Calculated properties

α-cristobalite SiO2(101) slab with 4.9 single Si–OH groups per square nanometer of surface, reaction O-GeCl3* + NH3 → O-GeCl2(NH2)* + HCl (co-reactant's ligand exchange; following O-H* + GeCl4 → O-GeCl3* + HCl; the grafted Ge is bonded to one O of the surface), A_cell = 1.63 nm² by transition-state theory on r²SCAN+rVV10 (remark: this method missed its lab check on barriers; the products lie above the transition state) => log10(k_f/s⁻¹) at 300 °C starting from the adsorbed pre-reaction complex 7.7, log10(k_f/s⁻¹) at 400 °C starting from the adsorbed pre-reaction complex 8.4
Si(100)-(2×1), with one H on each dimer atom, reaction Si-H* + Ti(C5Me5)(OMe)3 → Si-Ti(C5Me5)(OMe)2* + MeOH (ligand exchange on a hydrogen-ended surface), 1.18 nm² cell by transition-state theory on HSE06-D3(BJ)//r²SCAN+rVV10 (remark: not checked against measurements; the products lie above the transition state; the saddle may be that of another motion) => log10(k_f/s⁻¹) at 100 °C starting from the adsorbed pre-reaction complex -2.6, log10(k_f/s⁻¹) at 200 °C starting from the adsorbed pre-reaction complex 0.6, log10(k_f/s⁻¹) at 300 °C starting from the adsorbed pre-reaction complex 2.7, log10(k_f/s⁻¹) at 400 °C starting from the adsorbed pre-reaction complex 4.2
Ge(110), with one H on each top Ge atom, etch step (*Ge)(*GeH)2GeH + HF(g) + H2O(g) → (*GeH)2GeHF + *GeH + H2O(g) (HF breaking the Ge-Ge back bond, with H2O as the proton's relay), 1.36 nm² cell by transition-state theory on HSE06-D3(BJ)//r²SCAN+rVV10 with a ωB97M-V cluster correction (remark: r2SCAN+rVV10 missed its lab check on barriers) => log₁₀[k(25 °C)/s⁻¹] for reaction from the adsorbed complex -20.2, log₁₀[k(250 °C)/s⁻¹] for reaction from the adsorbed complex -7.3, log₁₀[k(600 °C)/s⁻¹] for reaction from the adsorbed complex -0.6